{"formula": "ordered La₄As₂.₅P₀.₅", "sg": "#82", "case": "neutral lanthanum monovacancy (3-fold site), simulation box of 28 atoms", "xc": "AM05", "electronic density of states near the Fermi level (within about 0.4 eV) [states/eV per atom]": 0.793}
{"formula": "Ag₃GaBi₃S₈ (silver gallium bismuth sulfide)", "sg": "#166", "case": "neutral interstitial oxygen atom, simulation box of 30 atoms", "xc": "DFT-LDA", "electronic density of states near the Fermi level (within about 0.4 eV) [states/eV per atom]": 0.290}
{"formula": "Hf₄BC₃", "sg": "#221", "xc": "rSCAN", "electronic density of states near the Fermi level (within about 0.4 eV) [states/eV per atom]": 0.248}
{"formula": "Ti2CSb", "sg": "R-3m", "case": "neutral Ti vacancy, 28-atom cell", "xc": "r²SCAN+rVV10", "electronic density of states near the Fermi level (within about 0.4 eV) [states/eV per atom]": 0.660}
{"formula": "CaPd₄Ge₂ (calcium palladium germanide)", "sg": "#136", "case": "silver replacing palladium, site fraction 1/16", "xc": "MS0", "electronic density of states near the Fermi level (within about 0.4 eV) [states/eV per atom]": 0.443}
{"formula": "intermetallic Sc₃Ru₂Au", "sg": "#123", "xc": "HSE12s", "electronic density of states near the Fermi level (within about 0.4 eV) [states/eV per atom]": 0.351}
{"formula": "Ti4Si2CdSb5", "sg": "Amm2", "case": "middle pair", "xc": "HSE03+SOC", "electronic density of states near the Fermi level (within about 0.4 eV) [states/eV per atom]": 0.465}
{"formula": "Pd₂B (palladium boride)", "sg": "#58", "case": "gold replacing palladium, site fraction 1/16", "xc": "vdW-DF-cx", "electronic density of states near the Fermi level (within about 0.4 eV) [states/eV per atom]": 0.263}
{"formula": "Sc₃ZrO₆ (scandium zirconium oxide)", "sg": "#11", "xc": "DFT-LDA", "electronic density of states near the Fermi level (within about 0.4 eV) [states/eV per atom]": 0.117}
{"formula": "Pd5Bi2", "sg": "P-1", "xc": "HSE06 hybrid DFT", "electronic density of states near the Fermi level (within about 0.4 eV) [states/eV per atom]": 0.367}
{"formula": "intermetallic VCr₄Al", "sg": "#216", "case": "neutral vanadium monovacancy, simulation box of 24 atoms", "xc": "HSE12s", "electronic density of states near the Fermi level (within about 0.4 eV) [states/eV per atom]": 0.543}
{"formula": "Al₂NiCoIr₂Hf₂", "sg": "#115", "case": "gold replacing iridium (site 1 of 2), site fraction 1/8", "xc": "optPBE-vdW", "electronic density of states near the Fermi level (within about 0.4 eV) [states/eV per atom]": 0.538, "spin polarization near the Fermi level [%]": 6.21, "maximum atom-resolved spin moment [μ_B]": 0.987}
{"formula": "intermetallic Pt₃Cu₂Al₁₀", "sg": "#12", "case": "neutral aluminum self-interstitial, simulation box of 45 atoms", "xc": "HISS", "electronic density of states near the Fermi level (within about 0.4 eV) [states/eV per atom]": 0.277}
{"formula": "Rh₂AgSi (rhodium silver silicide)", "sg": "#123", "case": "germanium replacing silicon, site fraction 1/8", "xc": "DFT (PBEsol)", "electronic density of states near the Fermi level (within about 0.4 eV) [states/eV per atom]": 0.488}
{"formula": "Zn₂AlIr₆Nb₃Ca₃", "sg": "#22", "xc": "DFT (PBEsol)", "electronic density of states near the Fermi level (within about 0.4 eV) [states/eV per atom]": 0.602, "ΔH_mix relative to CaNbIr₂Al (I4̄m2) and CaNbIr₂Zn (I4̄m2) [meV/atom]": -5.511}
{"formula": "Mn₂Ni₃Si (manganese nickel silicide)", "sg": "#194", "case": "aluminum replacing silicon, site fraction 1/6", "xc": "r2SCAN meta-GGA", "electronic density of states near the Fermi level (within about 0.4 eV) [states/eV per atom]": 0.473, "spin polarization near the Fermi level [%]": -12.56, "total spin moment per cell [μ_B]": 52.92, "maximum atom-resolved spin moment [μ_B]": 3.958}
{"formula": "LaAg3Al2", "sg": "P6/mmm", "case": "Zn substituting for Al, 1 in 12", "xc": "r2SCAN meta-GGA", "electronic density of states near the Fermi level (within about 0.4 eV) [states/eV per atom]": 0.534}
{"formula": "MoFeGa", "sg": "P-62m", "xc": "HSE12", "electronic density of states near the Fermi level (within about 0.4 eV) [states/eV per atom]": 0.306}
{"formula": "PdCoGe₂Si₂", "sg": "#160", "case": "aluminum replacing silicon (4-fold site), site fraction 1/8", "xc": "r2SCAN meta-GGA", "electronic density of states near the Fermi level (within about 0.4 eV) [states/eV per atom]": 0.256}
{"formula": "Sc₆N₅ (scandium nitride)", "sg": "#12", "case": "neutral nitrogen monovacancy (site 1 of 3), simulation box of 33 atoms", "xc": "DFT-LDA", "electronic density of states near the Fermi level (within about 0.4 eV) [states/eV per atom]": 0.308}
{"formula": "Hf5TiC3N3", "sg": "P3m1", "case": "B substituting for N (site 2 of 3), 1 in 9", "xc": "BEEF-vdW", "electronic density of states near the Fermi level (within about 0.4 eV) [states/eV per atom]": 0.238}
{"formula": "InSb-IV", "sg": "Cmcm", "case": "Se substituting for In (site 1 of 2), 1 in 12", "xc": "r2SCAN meta-GGA", "electronic density of states near the Fermi level (within about 0.4 eV) [states/eV per atom]": 0.372}
{"formula": "MoMnGaC", "sg": "P63mc", "xc": "DFT (PBEsol)", "electronic density of states near the Fermi level (within about 0.4 eV) [states/eV per atom]": 0.527, "spin polarization near the Fermi level [%]": -27.22, "maximum atom-resolved spin moment [μ_B]": 1.722}
{"formula": "ordered In₀.₇₅Ga₀.₂₅Bi", "sg": "#215", "case": "silicon replacing gallium, site fraction 1/4", "xc": "r²SCAN+SOC", "electronic density of states near the Fermi level (within about 0.4 eV) [states/eV per atom]": 0.376}